Simulation summary

Ge(100)-(2×1) with each dimer capped by two H, one per atom, plus 18.8 adsorbed O per nm², 1.28 nm² cell by r²SCAN+rVV10 (remark: a rebuilt layer, which a real surface needn't reach; from a provisional projection) → bond-averaged O-Ge ICOHP for added O atoms with Ge coordination number 2 -7.79 eV, ICOBI bond index of the O–Ge bonds, averaged over added O with Ge coordination number 2 0.78